DFT results

[r2SCAN] PtRh2YB [P4/mmm]: mean phonon frequency (Y) = 152 cm-1, mean phonon frequency (Rh) = 143 cm-1, mean phonon frequency (Pt) = 103 cm-1, mean phonon frequency (B) = 542 cm-1